1. NbB2/AlAs(001) interface: DFT (r2SCAN) interface energy 1.48 J/m²
2. Pt3In/CdSe(0001) interface: DFT (r2SCAN) interface energy 0.86 J/m²
3. TiSi on N-terminated diamond(110): DFT (r2SCAN) interface energy 4.51 J/m²
4. MoIr/GaAs(110) interface: DFT (r2SCAN) interface energy 1.24 J/m²